First-principles data

Q: What does vdW-DF2 give for S substituting for N (next to 2 Ge) in Y2ZnGeN4 (space group Pm) (1 in 16) (remark: doubtful: it includes the strain energy of another functional's geometry)?
A: The substitution energy is -2.2 eV.

Q: What does LDA (VWN) give for a Pd atom occupying a Pt lattice site (Pd<sub>Pt</sub>) (site 2 of 3) in Pt<sub>5</sub>Cu<sub>3</sub> (space group R-3m, No. 166) (x_Pd = 20%)?
A: The density of states within about 0.4 eV of the Fermi level is 0.738 states/eV per atom.